Simulation summary

We ran hybrid DFT (HSE06) on a La substitutional on Hf in m-hafnium(IV) oxide (net spin 3 μB at charge +2 and 2 μB at charge +1) (remark: the same atoms are lower as another defect; such values missed their lab check) and found that its ħΩ (charge +2, +2/+1 configuration coordinate) is 25 meV, its relaxation energy in charge state +1, from the equilibrium geometry of charge state +2 is 1.26 eV, its mean number of phonons emitted (Huang–Rhys factor) on relaxing in charge state +1 from the charge +2 geometry is 38, its ħΩ (charge +1, +2/+1 configuration coordinate) is 29 meV and its FWHM at 0 K of the luminescence from electron capture by a centre of charge +2 is 0.54 eV.
We ran r²SCAN-D4//ωB97X-D3(BJ) on the gas-phase dissociation Co(MeCp)(CO)2 → Co(CO)2 + MeCp (remark: not checked against measurements) and found that its BDE at 0 K is 3.75 eV.
When a 5-atom Au cluster on monolayer h-BN (lowest form found, unreacted with the surface) is calculated with r²SCAN+rVV10 (remark: this method missed its lab check), the energy gain per atom on clustering of isolated adatoms (positive if clustering is favorable) is 1.56 eV, the single-atom removal energy, referenced to an isolated adatom on the surface is 1.67 eV, the E_f/atom, referenced to the bulk metal is 1.72 eV, the cluster binding energy per atom with respect to atoms in vacuum (> 0 if bound) is 2.10 eV and the energy cost of dividing into two surface-bound clusters with 3 and 2 atoms is 1.65 eV.
We ran ωB97M-V//r²SCAN+rVV10 on the reaction Ti* + 4 F* + 4 HCl(g) → Ti vacancy + TiCl4(g) + 4 HF(g) at a top Ti atom (originally bonded to 4 O and 2 F) on anatase TiO₂(101) fluorinated to 10.3 F per nm² (1.16 nm² cell) (remark: r2SCAN+rVV10 missed its lab check on which materials etch) and found that its overall reaction energy, normalised to the number of atoms removed is 4.57 eV.
We ran HSE06 on r²SCAN geometries on an In atom (bonded to 5 O at 2.08 to 2.30 Å) in low-density non-crystalline InGaZnO₄ (mass density 5.24 g/cm³) (defect-free, quenched sample 5) (remark: such values missed their lab check, which had only other elements; a learned potential made the glass) and found that its ¹¹⁵In quadrupolar coupling constant C_Q is -205 MHz.
We ran RPBE//rev-vdW-DF2 on the reaction Ru(cyclo[CCHCHCHCH])(Cp)* → Ru(Cp)* + cyclo[CCHCHCHCH]* on Al-terminated RuAl(100) (remark: this method puts whole depositions too far uphill) and found that its reaction energy at infinite separation of the adsorbed species is -0.24 eV.
When a C atom (in C16H41HfN4; bonded to 2 H, N and C; one of 8 alike) of reacted Hf(NEt2)4 (turned into C16H41HfN4 (with H from the slab, on O)) on α-cristobalite SiO₂(101) surface with 4.9 single silanol groups per nm² (coverage 0.61 per nm²) is calculated with r²SCAN ΔSCF on r²SCAN+rVV10 geometries (remark: not checked against measurements; other products may be lower), the core-level C 1s binding-energy shift (relative to C bonded to 2 H, N and C in gaseous Hf(NEt2)4) is -0.18 eV, the initial-state part of the C 1s shift (relative to C bonded to 2 H, N and C in gaseous Hf(NEt2)4) is 0.36 eV and the final-state (screening) part of the C 1s shift (relative to C bonded to 2 H, N and C in gaseous Hf(NEt2)4) is -0.54 eV.
We ran hybrid DFT (HSE06) on the Nb interstitial in diamond cubic elemental silicon (charge +2, spin 3/2, about Td symmetry, nucleus: Si with 4 Si at 2.34 to 2.36 Å, 4.83 Å from the atom with the most spin, mean of 4 alike) (remark: sensitive to the k-mesh) and found that its net unpaired spin inside the atomic Voronoi polyhedron is 0.031 electrons, its s-orbital spin population in the atom's PAW sphere is 0.003 electrons, its Np↑ − Np↓ in the atom's PAW sphere is 0.010 electrons and its d-orbital spin population in the atom's PAW sphere is 0.002 electrons.